MgCu2TiO4 in C2/m (+3% biaxial strain in the (100) plane, other dimensions held) was studied in PET-MAD-S 1.6 (machine-learned potential), where its energy relative to the unstrained cell equals 16.02 meV/atom and its mean in-plane stress, positive in tension equals 7.143 GPa.
GeSi5 in Imm2 (uniaxial [001] strain of +3%, laterally clamped) was studied in DFT (PBEsol), where its energy relative to the unstrained cell equals 8.428 meV/atom and its uniaxial stress, positive in tension equals 4.359 GPa.
Si3C in P3m1 (+2.4% biaxial strain in the (0001) plane) was studied in DFT-LDA, where its density of states within about 0.4 eV of the Fermi level equals 0.145 states/eV per atom.
Hg2BaAs2 in I4/mmm (ε_[110] = +2.4%, uniaxial) was studied in LAK, where its density of states within about 0.2 eV of the Fermi level equals 0.326 states/eV per atom.
SnSi5Ge6 in P3m1 was studied in MS2 (remark: doubtful: it includes the strain energy of another functional's geometry), where its formation energy equals 0.08 eV per atom.
Al2TeO6 in P42/mnm was studied in DFT (PBE), where its calculated band gap equals 1.76 eV.
Within DFT (PBEsol), GaB2N2P in P3m1 is found to have a mean electron effective mass of 0.40 electron masses.
Within LAK, MnP-type FeP in Pnma is found to have a net magnetic moment of 0.00 μB per atom.
Within PBE+D3(BJ), In2S3 in R-3m is found to have a shear modulus (Hill average) of 23.82 GPa, a Young's modulus (Hill average) of 60.04 GPa, an elastic constant C11 of 114.3 GPa, an elastic constant C12 of 43.32 GPa and an elastic constant C13 of 18.64 GPa.
Within DFT (PBE), ordered Mg0.5Cd0.5S in R-3m (remark: doubtful) is found to have a hole mass (harmonic mean over directions) of 0.775 m_e.
Within CHGNet 0.3.0 (machine-learned potential), ordered Sr0.5Ca0.5CO3 in Pmc21 (+2.25% equibiaxial strain in (001)) is found to have an energy relative to the unstrained cell of 3.131 meV/atom and a mean in-plane stress, positive in tension of 1.708 GPa.
IrMo3 in Pm-3n was studied in DFT-LDA, where its density of states within about 0.2 eV of the Fermi level equals 1.174 states/eV per atom.
PbCa3F8 in Cmmm (+3% equibiaxial strain in (001)) was studied in DFT (PBE), where its energy relative to the unstrained cell equals 8.329 meV/atom and its mean in-plane stress, positive in tension equals 3.080 GPa.
Zn5Si in R32 was studied in PET-OMat-S (machine-learned potential), where its formation energy equals 0.13 eV per atom.
Within HSE06 hybrid DFT, ZnHg2Pb3Te6 in P3m1 is found to have a calculated band gap of 0.83 eV.
Within DFT (PBEsol), Si4GeC3 in P-43m (+3% equibiaxial strain in (001)) is found to have a density of 3.493 g/cm³, a mean distance to the nearest neighbour of 2.015 Å, a shortest distance from Si to its first shell of neighbours of 1.980 Å, a longest distance from Si to its first shell of neighbours of 2.234 Å and a strain normal to the (001) plane of -2.398 %.
NiZnTe3O8 in C2 was studied in r2SCAN meta-GGA, where its largest spin moment on one atom equals 1.690 μB.
ordered Cd0.5Hg0.5Te in P-4m2 was studied in r2SCAN meta-GGA, where its calculated band gap equals 0.27 eV.
Within DFT (PBEsol), AuLa in Cmcm (under 2 GPa) (remark: without LO-TO splitting) is found to have a highest zone-center phonon frequency of 128 cm⁻¹.
Within PET-MAD-S 1.6 (machine-learned potential), GeSiN2O in Cm (-3.6% equibiaxial strain in (001)) is found to have a volume of 12.2 Å³ per atom.
Within DFT-LDA, Fe2SSe in C222 is found to have a net magnetic moment of 0.00 μB per atom.
InCa3 in Fm-3m (+1% equibiaxial strain in (001)) was studied in WC, where its density of states within about 0.2 eV of the Fermi level equals 0.667 states/eV per atom, its mean Fermi velocity equals 4.167 10⁵ m/s, its energy relative to the unstrained cell equals 0.624 meV/atom and its mean in-plane stress, positive in tension equals 0.328 GPa.
Sn3SiSe8 in P-3m1 (-2.25% biaxial strain in the (0001) plane, other dimensions held) was studied in PBE+D3(BJ), where its mean distance to the nearest neighbour equals 2.640 Å, its shortest distance from Se to its first shell of neighbours equals 2.528 Å and its longest distance from Se to its first shell of neighbours equals 2.678 Å.
Within r2SCAN meta-GGA, CoNi2Si6 in P-3m1 (+2.25% shear strain between [1-100] and [0001]) is found to have a density of states within about 0.2 eV of the Fermi level of 0.167 states/eV per atom.